First-principles data

Compound; Space group; Case; Method; Remark; Result; experiment
Ta2SrBa3S9; P-3m1, #164; -; DFT (PBEsol); -; lowest ω_opt(Γ) (< 0 if imaginary) -88.42 1/cm; -
CaPdCoP2; F222; -; r2SCAN+rVV10; -; net magnetization 0.32 μ_B/atom; -
Al7Co; P2/m, #10; -; MACE-MPA-0 (machine-learned potential); -; volume 15.1 Å^3/atom; -
La2Cd2Sb2N; I4/mmm, #139; -; mBEEF; -; volume 25.9 Å^3/atom; -
Sc2GeSb; R-3m, #166; -; DFT (PBEsol); without LO-TO splitting; highest Γ-point phonon frequency 255 1/cm; -
Rh4YP3; P4/mmm, #123; -; DFT (r2SCAN); -; computed band gap Eg 0.00 eV; -
Ag2Na4Rb2SO3; Pm, #6; -; hybrid DFT (HSE06); -; "polycrystalline transverse sound velocity 1.951 km/s; elastic Debye temperature θD 232.3 K"; -
purple plague (AuAl2); Fm-3m, #225; +2.4% biaxial strain in the (001) plane; DFT (r2SCAN); -; "D_calc 7.529 g/cc; mean nearest-neighbour distance 2.621 Å; minimum first-shell distance around Al 2.621 Å; maximum distance from Al to its first-shell neighbors 2.621 Å; relative change in the (001) interplanar spacing -2.764 %"; unstrained AuAl2 (fcc, Fm-3m): density = 7.71 g/cm³ (X-ray density from lattice constant)
Be2CdS2Se; Imm2, #44; +1.6% uniaxial strain along [100]; DFT (PBEsol); -; "lowest ω_opt(Γ) (< 0 if imaginary) 83.85 1/cm; mean electronic dielectric constant ε∞ 6.202; direction-averaged n(0) 2.490"; -
gallium oxide (Ga2O3); Ia-3, #206; -; LC-ωPBE+SOC; without LO-TO splitting; highest Γ-point phonon frequency 756 1/cm; Ga2O3 (β, C2/m): highest zone-centre phonon = 772 cm⁻¹ (298 K, Ag(10), highest Raman-active mode)
rubidium azide (RbN3); R-3m, #166; on the lattice of KN3; mBJ; -; computed band gap Eg 5.89 eV; -
Cu2AgI4; P-42m, #111; +2.4% biaxial strain in the (001) plane, other dimensions held; DFT (r2SCAN); without LO-TO splitting; highest Γ-point phonon frequency 142 1/cm; -
V6CN2; P312; -; HSE12; -; bulk modulus K 310 GPa; -
Cs5H4F; C2/m; -; hybrid DFT (HSE06); -; lowest ω_opt(Γ) (< 0 if imaginary) 33.73 1/cm; -
La2Mg3Ba; P4/mmm, #123; -1.5% uniaxial strain along [110]; DFT (PBEsol); -; lowest ω_opt(Γ) (< 0 if imaginary) 59.60 1/cm; -
MgLa2YN; P4/mmm; -; SevenNet-l3i5 (machine-learned potential); -; volume 25.7 Å^3/atom; -